Crystal & Symmetry & System & lab value & Method & Remark & Result \\
\hline
Ag7Ni & C2/m, No. 12 & - & - & DFT-HSE06 & - & density of states within about 0.2 eV of the Fermi level 0.281 states/eV per atom \\
MnAu2Sn & Fm-3m, No. 225 & +0.75% uniaxial strain along [111] & - & MS1 & - & density of states within about 0.2 eV of the Fermi level 0.253 states/eV per atom; mean Fermi velocity 9.502 10⁵ m/s; spin polarisation near the Fermi level -34.09 %; largest spin moment on one atom 4.165 μB \\
delta-Al3Ni2 & - & +1.5% shear strain between [1-100] and [0001] & - & rMS-RPBEl & - & density of states within about 0.2 eV of the Fermi level 0.262 states/eV per atom; energy relative to the unstrained cell 0.851 meV/atom; shear stress 1.359 GPa \\
Ru3Ir2NiAl2 & P4/mmm, No. 123 & - & - & vdW-DF2 & - & density of states within about 0.2 eV of the Fermi level 0.716 states/eV per atom \\
Pt2RhAl3 & P4/mmm, No. 123 & - & - & DFT (LDA) & - & density of states within about 0.2 eV of the Fermi level 0.405 states/eV per atom \\
Nb2CSe2 & R-3m, No. 166 & -2% biaxial strain in the (0001) plane & - & rev-vdW-DF2 & doubtful: the average over energy may be far from the value at the Fermi level itself, and can even change the other way & density of states within about 0.2 eV of the Fermi level 0.210 states/eV per atom \\
fcc copper & - & - & - & HSE03 & - & density of states within about 0.2 eV of the Fermi level 0.235 states/eV per atom; mean Fermi velocity 14.05 10⁵ m/s \\
TiNbMoAl2 & P-1, No. 2 & -1% uniaxial strain along [001] & - & DFT-r2SCAN & - & density of states within about 0.2 eV of the Fermi level 0.691 states/eV per atom; energy relative to the unstrained cell 0.766 meV/atom; uniaxial stress, positive in tension -1.574 GPa \\
La4PSbAs2 & Cmmm, No. 65 & -2.25% biaxial strain in the (001) plane & - & DFT-PBEsol & - & density of states within about 0.2 eV of the Fermi level 0.135 states/eV per atom; energy relative to the unstrained cell 12.69 meV/atom; mean in-plane stress, positive in tension -3.156 GPa \\
InBi & P-6m2 & -2% uniaxial strain along [0001] & - & WC & doubtful: the k-mesh, or the interpolation on it, may be too coarse & density of states within about 0.2 eV of the Fermi level 0.561 states/eV per atom \\
Pt2CuAl & P2/m, No. 10 & +1% uniaxial strain along [001] & - & DFT-r2SCAN & - & density of states within about 0.2 eV of the Fermi level 0.456 states/eV per atom; mean Fermi velocity 5.453 10⁵ m/s; energy relative to the unstrained cell 0.484 meV/atom; uniaxial stress, positive in tension 1.317 GPa \\
Zr4PbCdC2 & P-6m2 & - & - & rSCAN & - & density of states within about 0.2 eV of the Fermi level 0.429 states/eV per atom \\
AgCu2PbSe4 & I-42m, No. 121 & - & - & SCAN+rVV10 & - & density of states within about 0.2 eV of the Fermi level 0.518 states/eV per atom \\
AuTaS3 & Cmcm, No. 63 & at 12 GPa & - & DFT-r2SCAN & - & density of states within about 0.2 eV of the Fermi level 0.046 states/eV per atom \\
CuBiSb & I4mm, No. 107 & on the lattice of CuInSb & - & r²SCAN+SOC & - & density of states within about 0.2 eV of the Fermi level 0.537 states/eV per atom \\
B2 neptunium arsenide & - & - & NpAs (NaCl type, Fm-3m): ordered moment = 2.5 μB (for Np) & DFT-PBEsol & - & density of states within about 0.2 eV of the Fermi level 2.245 states/eV per atom; mean Fermi velocity 1.351 10⁵ m/s; spin polarisation near the Fermi level 90.57 %; shear modulus (Hill average) 31.03 GPa; Young's modulus (Hill average) 85.04 GPa; largest spin moment on one atom 3.747 μB \\